Calculated properties

Mg2ZrB4O10(130) surface (space group Pc); r2SCAN meta-GGA; E_surf: 1.33 J/m2
Mo3Co4ZnGe4(102) surface (space group I-42m), ISPIN = 1; r²SCAN+rVV10; E_surf: 2.65 J/m2
AgGaS2 (space group P3m1), (10-10) surface; r2SCAN meta-GGA (remark: may be polar); E_surf: 0.32 J/m2
Mn2Co3Ga(100) surface (space group Cmmm); r2SCAN meta-GGA; E_surf: 2.14 J/m2
Bi4As2Te3 (space group P-3m1), (0001) surface; r²SCAN+D4; E_surf: 0.13 J/m2
Fe3Ni(211) surface (space group P4/mmm); r2SCAN meta-GGA; E_surf: 2.54 J/m2
Ru3B(10-12) surface (space group P6322); r2SCAN meta-GGA (remark: perhaps lowered by a distortion); E_surf: 1.98 J/m2
Sc2Au4ZnAl (space group P4/mmm), (100) surface; r2SCAN meta-GGA; E_surf: 1.16 J/m2
TiCrMnC (space group P4/nmm), (112) surface; r2SCAN meta-GGA; E_surf: 2.22 J/m2
BiSnTe3(0001) surface (space group R-3); r²SCAN+rVV10; E_surf: 0.15 J/m2
K3Mg4Ga4(NO)F24·H2O(100) surface (space group P1); r2SCAN meta-GGA (remark: may be polar); E_surf: 0.53 J/m2
Ti2VMn2C2(001) surface (space group I4/mmm); r2SCAN meta-GGA; E_surf: 1.87 J/m2